Task: estimate the PET-MAD-S 1.6 (machine-learned potential) result for a Bi-for-Sn substitution (BiSn) (next to 3 Ge and 1 Si) in Si₂GeSn (space group P3m1) (1/12 substitution).
Answer: substitution energy 0.83 eV

Q: What does PET-MAD-S 1.6 (machine-learned potential) give for S substituting for Te (8-fold site) in Ni6GeTe2 (space group I4mm) (1 in 8)?
A: The substitution energy is -0.22 eV.